Computed values

Task: estimate the PBEsol result for Si8CGe7 (space group Pm).
Answer: E<sub>f</sub> 0.1 eV/atom

Task: estimate the optB88-vdW result for mercury zinc sulfide (Hg<sub>2</sub>ZnS<sub>3</sub>) (space group Cmc2<sub>1</sub>, no. 36) (remark: doubtful: it includes the strain energy of another functional's geometry).
Answer: E<sub>f</sub> -0.5 eV/atom

Task: estimate the PBEsol result for Sc4Ir2Rh (space group R-3m).
Answer: E<sub>f</sub> -0.9 eV/atom

Q: What does PET-MAD-S 1.6 (machine-learned potential) give for Zr2PbC (space group P63/mmc)?
A: The E<sub>f</sub> is -0.8 eV/atom.

Task: estimate the MACE-MPA-0 (machine-learned potential) result for HfS<sub>9</sub>SeSn<sub>4</sub> (space group Cm, no. 8) (remark: doubtful: it includes the strain energy of another functional's geometry).
Answer: E<sub>f</sub> -0.6 eV/atom

Q: What does HSE06 give for beryllium diphosphide (space group C2/c, no. 15)?
A: The E<sub>f</sub> is -0.4 eV/atom.

Task: estimate the r2SCAN result for intermetallic Zr<sub>2</sub>Ag<sub>2</sub>InSn<sub>3</sub> (space group Fmmm, no. 69).
Answer: E<sub>f</sub> -0.2 eV/atom

Q: What does r2SCAN give for In2AlGaSe6 (space group P1)?
A: The E<sub>f</sub> is -0.8 eV/atom.